r²SCAN gives Au on Si's site next to C on Si's site in diamond cubic Si in Fd-3m (charge -1, C3v symmetry, local vibrational mode: the only one, 2-fold degenerate) a harm. freq. of 686 cm^-1, a harmonic vibrational frequency (64-site supercell, single k-point) of 687 cm^-1 and a harmonic LVM frequency (defect carbon as ¹³C instead of ¹²C) of 665 cm^-1. r2SCAN+rVV10 gives the band of the symmetric C-H stretch of CH3 bonded to C (4 modes per cell) at the reacting site after the step Hf(NEtMe)4 → Hf(NEtMe)3* + NEtMe* on bare α-quartz SiO2(0001), closed by siloxane bridges (simulation cell of 1.4 nm²) (remark: such values missed their lab check in r2SCAN+rVV10; the product may have lower forms) an ω_harm (intensity-weighted mean) of 3016 cm^-1, an anharmonic frequency (Morse estimate) of 2887 cm^-1 and a harmonic vibrational frequency upon H-to-D isotopic substitution of 2166 cm^-1. HSE06-D3(BJ) gives the band of the Si-O stretch of O bonded to two Al and Si (mixed with the skeletal bend at Si bonded to three C and O; one mode per cell) at the reacting site after the step O-H* + SiMe3Cl → O-SiMe3* + HCl on hydroxylated α-Al2O3(0001) surface with 15.3 bridging OH groups per nm² (simulation cell of 1.4 nm²) (remark: such values missed their lab check in r2SCAN+rVV10; the product may have lower forms) a harm. freq. of 930 cm^-1. r2SCAN+rVV10 gives the band of the symmetric Ru-F stretch of F bonded to three Ru (one mode per cell) at the reacting site after the step MoF6 → MoF5* + F* on adsorbate-free Ru(0001) (simulation cell of 1.0 nm²) (remark: such values missed their lab check in r2SCAN+rVV10; the product may have lower forms) a harm. freq. of 386 cm^-1.